Within DFT (r2SCAN), PtGaAl4 [I41/amd] is found to have a mean Bader basin volume (Pt) of 40.4 Å³, a mean Bader basin volume (Ga) of 31.4 Å³ and a mean Bader basin volume (Al) of 8.4 Å³.
Within DFT (r2SCAN), Li$_{8}$Sb$_{2}$Se [Immm] is found to have a mean Bader basin volume (Li) of 4.0 Å³, a mean Bader basin volume (Sb) of 60.1 Å³ and a mean Bader basin volume (Se) of 48.2 Å³.
PtSnSr [P$\bar{6}$2m] was studied in DFT (r2SCAN), where its mean Bader basin volume (Sr) equals 17.9 Å³, its mean Bader basin volume (Pt) equals 29.3 Å³ and its mean Bader basin volume (Sn) equals 25.2 Å³.
Bi$_{3}$ZnZr$_{5}$ [P6$_{3}$/mcm] was studied in DFT (r2SCAN), where its mean Bader basin volume (Zr) equals 17.3 Å³, its mean Bader basin volume (Zn) equals 20.0 Å³ and its mean Bader basin volume (Bi) equals 30.8 Å³.
Pd5AgSi [P4/mmm] was studied in DFT (r2SCAN), where its mean Bader basin volume (Pd) equals 16.6 Å³, its mean Bader basin volume (Ag) equals 15.4 Å³ and its mean Bader basin volume (Si) equals 9.4 Å³.
Within r2SCAN+U, FePO4 [Pc] is found to have a mean Bader basin volume (Fe) of 9.9 Å³, a mean Bader basin volume (P) of 2.8 Å³ and a mean Bader basin volume (O) of 18.8 Å³.
Within DFT (r2SCAN), Ca$_{3}$N$_{3}$V [Cmcm] is found to have a mean Bader basin volume (Ca) of 13.1 Å³, a mean Bader basin volume (V) of 15.9 Å³ and a mean Bader basin volume (N) of 18.5 Å³.
Within r2SCAN+rVV10, C$_{13}$H$_{3}$BBr$_{6}$F$_{2}$N$_{2}$S [P$\bar{1}$] is found to have a mean Bader basin volume (C) of 9.7 Å³, a mean Bader basin volume (H) of 6.2 Å³, a mean Bader basin volume (B) of 1.2 Å³, a mean Bader basin volume (N) of 11.9 Å³, a mean Bader basin volume (S) of 24.8 Å³ and a mean Bader basin volume (Br) of 35.7 Å³.
Cl$_{8}$K$_{6}$Ni [Fm$\bar{3}$m] was studied in r2SCAN+U+rVV10, where its mean Bader basin volume (K) equals 21.0 Å³, its mean Bader basin volume (Ni) equals 10.8 Å³ and its mean Bader basin volume (Cl) equals 34.1 Å³.
Within r2SCAN+rVV10, LiAcNI [R3m] is found to have a mean Bader basin volume (Li) of 3.6 Å³, a mean Bader basin volume (Ac) of 27.8 Å³, a mean Bader basin volume (N) of 22.8 Å³ and a mean Bader basin volume (I) of 46.5 Å³.
Within r2SCAN+rVV10, Ba4PdBi8 [Pmm2] is found to have a mean Bader basin volume (Ba) of 28.5 Å³, a mean Bader basin volume (Pd) of 23.2 Å³ and a mean Bader basin volume (Bi) of 39.3 Å³.
Within r2SCAN+rVV10, Cl$_{7}$CsSb$_{2}$ [P$\bar{1}$] is found to have a mean Bader basin volume (Cs) of 37.3 Å³, a mean Bader basin volume (Sb) of 21.0 Å³ and a mean Bader basin volume (Cl) of 32.0 Å³.